Calculated properties

r²SCAN on HSE06 geometries predicts that a pair made of a scandium dopant on a hafnium site and a titanium dopant on a hafnium site in ferroelectric orthorhombic hafnia (charge 0, spin 1/2, about C1 symmetry, nucleus: Hf with 7 O at 2.03 to 2.26 Å, 4.65 Å from the atom with the most spin) (remark: hardly checked against measurements for such a metal; a lower, rearranged state exists; the electron may be partly the host's own; the isotropic part lacks core polarization) has a Hf-177 isotropic HFCC of 2.87 MHz and a ¹⁷⁷Hf dipolar HFC A_dip (A∥ = A_iso + 2A_dip) of 1.03 MHz.